First-principles data

At the DFT (PBEsol) level, ReTe2 (rhenium ditelluride) (P-3m1, #164) shows a N(E) within ~0.2 eV of EF of 0.722 states/eV per atom, a mean Fermi speed of 3.235 10⁵ m/s, a DOS spin polarization near EF of 53.70 % and a largest local magnetic moment (spin contribution) of 1.176 Bohr magnetons.